DFT results

In substituting for Sb in tetradymite-type Sb2SeTe2 (space group R-3m) (1 in 14) was studied in MS0 (remark: doubtful: it includes the strain energy of another functional's geometry), where its substitution energy equals -0.46 eV.

Within BEEF-vdW, Te on the Se site (TeSe) in Cu₂InSeS₂ (space group No. 9) (1 of 6 replaced) (remark: doubtful: it includes the strain energy of another functional's geometry) is found to have a substitution energy of 0.36 eV.

Within DFT-PBEsol, Be on the Zn site (BeZn) in stannite CZTS (1 of 4 replaced) is found to have a substitution energy of -0.30 eV.

Ir on the Co site (IrCo) in CoPtNi₂Al₄ (space group No. 99) (1 of 4 replaced) was studied in DFT-PBEsol, where its substitution energy equals -0.65 eV.

Pb on the In site (PbIn) in InAl₄AsSb₄ (space group No. 160) (1 of 4 replaced) was studied in SevenNet-0 (machine-learned potential), where its substitution energy equals 0.52 eV.

Within MACE-MPA-0 (machine-learned potential), Cu on the Mn site (CuMn) in Heusler Co₂MnGa (space group No. 225) (1 of 8 replaced) is found to have a substitution energy of 0.87 eV.

C on the O site (CO) (site 3 of 4) in yttrium indium oxide (space group No. 185) (1 of 18 replaced) was studied in WC (remark: doubtful: it includes the strain energy of another functional's geometry), where its substitution energy equals 8.65 eV.

In on the Ag site (InAg) (6-fold site) in BaAg₂Bi₂ (space group No. 2) (1 of 12 replaced) was studied in MACE-MPA-0 (machine-learned potential), where its substitution energy equals 0.18 eV.

Within PBEsol+D3(BJ), Sb substituting for Mg (12-fold site) in MgB7 (space group C2/m) (1 in 8) (remark: doubtful: it includes the strain energy of another functional's geometry) is found to have a substitution energy of 6.56 eV.

Within DFT-PBEsol, Zn on the Cu site (ZnCu) in Rb₂Cu₂TiS₄ (space group No. 132) (1 of 8 replaced) is found to have a substitution energy of 0.83 eV.

N on the S site (NS) (next to 3 Cd) in PbCd₃S₄ (space group No. 8) (1 of 16 replaced) was studied in SevenNet-l3i5 (machine-learned potential), where its substitution energy equals 2.57 eV.

Within r2SCAN+rVV10, Bi on the Se site (BiSe) (site 6 of 7) in Sn₃GeSSe₇ (space group No. 156) (1 of 21 replaced) (remark: doubtful: it includes the strain energy of another functional's geometry) is found to have a substitution energy of 1.70 eV.

Rb on the Ba site (RbBa) in Ba₂SrGa (space group No. 123) (1 of 16 replaced) was studied in DFT-HSE06 (remark: doubtful: it includes the strain energy of another functional's geometry), where its substitution energy equals 0.99 eV.

Pt on the Cu site (PtCu) in CaScCuSe₃ (space group No. 63) (1 of 6 replaced) was studied in DFT (LDA) (remark: doubtful: it includes the strain energy of another functional's geometry), where its substitution energy equals 0.82 eV.

S on the Br site (SBr) (site 1 of 2) in Tl₂PdFBr₃ (space group No. 38) (1 of 12 replaced) was studied in optPBE-vdW (remark: doubtful: it includes the strain energy of another functional's geometry), where its substitution energy equals 1.60 eV.

Within SevenNet-l3i5 (machine-learned potential), La on the Sr site (LaSr) (next to 4 In and 3 Sn) in Sr₂InSn (space group No. 11) (1 of 16 replaced) is found to have a substitution energy of -0.21 eV.

Within DFT-PBEsol, Cd on the Sb site (CdSb) in Pd₇SnSb₂ (space group No. 69) (1 of 6 replaced) is found to have a substitution energy of 0.81 eV.

Zn on the In site (ZnIn) (site 1 of 3) in In₃Ga₃B₂As₈ (space group No. 6) (1 of 6 replaced) was studied in DFT-PBEsol, where its substitution energy equals -0.05 eV.

Au substituting for Zn in Rh4NiZnIn2 (space group P4/mmm) (1 in 4) was studied in DFT-PBEsol, where its substitution energy equals 1.24 eV.

Within DFT-r2SCAN, Mo on the Ga site (MoGa) in chalcopyrite silver gallium selenide (1 of 10 replaced) is found to have a substitution energy of 2.33 eV.

Al on the Sn site (AlSn) in NiCuSn₄ (space group No. 123) (1 of 16 replaced) was studied in SOGGA (remark: doubtful: it includes the strain energy of another functional's geometry), where its substitution energy equals -0.12 eV.

S substituting for O in Ca4PdO6 (space group R-3c) (1 in 24) was studied in DFT-HSE06, where its substitution energy equals 2.67 eV.

Within optB86b-vdW, K on the Bi site (KBi) (site 2 of 2) in rhombohedral barium bismuthate (space group No. 148) (1 of 8 replaced) (remark: doubtful: it includes the strain energy of another functional's geometry) is found to have a substitution energy of 1.26 eV.

Within DFT-r2SCAN, Zn on the Al site (ZnAl) in In₅AlAs₆ (space group No. 5) (1 of 4 replaced) (remark: doubtful) is found to have a substitution energy of 1.13 eV.

Within DFT-r2SCAN, Ag substituting for In in Rh2InSi (space group P4/mmm) (1 in 8) is found to have a substitution energy of -0.22 eV.

Ni on the Ru site (NiRu) in Sc₄RuPd₃ (space group No. 123) (1 of 4 replaced) was studied in DFT-HSE06, where its substitution energy equals 0.92 eV.

Pd substituting for Pb in rock-salt PbSe (space group Fm-3m) (1 in 16) was studied in MS-PBEl (remark: doubtful: it includes the strain energy of another functional's geometry), where its substitution energy equals 2.04 eV.

Zr substituting for Hf in Hf4Co7Ge6 (space group Im-3m) (1 in 8) was studied in TM (remark: doubtful: it includes the strain energy of another functional's geometry), where its substitution energy equals -0.07 eV.

Within SCAN+rVV10, Hf substituting for Ti in TiRh3In2 (space group P4/mmm) (1 in 4) (remark: doubtful: it includes the strain energy of another functional's geometry) is found to have a substitution energy of -0.12 eV.

Sn substituting for Pd in Pd3Te8 (space group R-3) (1 in 9) was studied in r2SCAN+SOC (remark: doubtful: it includes the strain energy of another functional's geometry), where its substitution energy equals 1.05 eV.

Within r2SCAN+rVV10, Fe on the Pd site (FePd) in BaLa₂PdO₅ (space group No. 127) (1 of 4 replaced) is found to have a substitution energy of -0.91 eV.

Within MACE-MPA-0 (machine-learned potential), Co substituting for Ti in rock-salt TiC (space group Fm-3m) (1 in 16) is found to have a substitution energy of 3.67 eV.